Computed values

| compound | system | method | remark | result |
|---|---|---|---|---|
| amorphous TiO2 | one N2 molecule, at one cell's bottleneck, centred 1.57 Å from the nearest atom of the undisturbed glass, closest contact N to O 2.17 Å | PBE0-D3(BJ) on r²SCAN+rVV10 geometries | not checked against measurements; a learned potential made the glass; bonds of the glass change; the gas only turns or shifts at the saddle; the barrier is only a lower bound for its path; a lower path may be missing | barrier to permeation (highest point of the easiest path through the glass, relative to the free gas) 4.56 eV; barrier to diffusion (highest point of the easiest path through the glass, relative to the lowest site) 3.78 eV |
| hydrogenated amorphous silicon (a-Si:H) containing 10% hydrogen (H12Si108 supercell) | one Kr atom, at one cell's bottleneck, in a ring of 16 Si atoms, centred 1.36 Å from the nearest atom of the undisturbed glass, closest contact Kr to H 2.31 Å | r²SCAN+rVV10 | not checked against measurements; a learned potential made the glass | barrier to permeation (highest point of the easiest path through the glass, relative to the free gas) 2.48 eV; barrier to diffusion (highest point of the easiest path through the glass, relative to the lowest site) 2.17 eV; zero-point correction to the barrier to permeation 0.02 eV |
| glassy Ga2O3 | one triplet O2 molecule, at one cell's bottleneck, in a ring of 5 Ga and 5 O atoms, centred 1.44 Å from the nearest atom of the undisturbed glass, closest contact O to Ga 2.17 Å | PBE0-D3(BJ) on r²SCAN+rVV10 geometries | not checked against measurements; a learned potential made the glass; bonds of the glass change; the search can miss sites where the gas takes an electron or reacts; the gas is partly an ion, which semilocal DFT favours | barrier to permeation (highest point of the easiest path through the glass, relative to the free gas) 3.66 eV; barrier to diffusion (highest point of the easiest path through the glass, relative to the lowest site) 2.83 eV |
| glassy GeO2 | one H2O molecule | r²SCAN on r²SCAN+rVV10 geometries | not checked against measurements; a learned potential made the glass; in some cells what the saddle joins is unconfirmed, or one of the path's saddles is unconfirmed, so the barrier may be too low, or a lower path may be missing, or the gas only turns or shifts at the saddle | barrier to permeation (highest point of the easiest path through the glass, relative to the free gas, median over 5 cells) 0.02 eV; barrier to diffusion (highest point of the easiest path through the glass, relative to the lowest site, median over 5 cells) 0.76 eV |